{"formula": "GaSiAsO5", "sg": "R3, No. 146", "xc": "r2SCAN+rVV10", "mean atomic volume [Å³ per atom]": 13.6}
{"formula": "AuMgAs(010)", "sg": "Pnma, No. 62", "xc": "r2SCAN+rVV10", "ionization potential [eV]": 4.71}
{"formula": "SnFeNiMgSe4", "sg": "P-4m2, No. 115", "xc": "r2SCAN+rVV10", "max. atomic moment [Bohr magnetons]": 3.22, "saturation magnetisation μ_0M_s [T]": 0.02, "absolute spin polarisation at the Fermi level [%]": 42, "energy by which FM order is favored over the best competing order [meV per magnetic atom]": -229}
{"formula": "LaRuF7", "sg": "P2/c", "xc": "r2SCAN+rVV10", "theoretical direct gap E_g^dir [eV]": 0.83}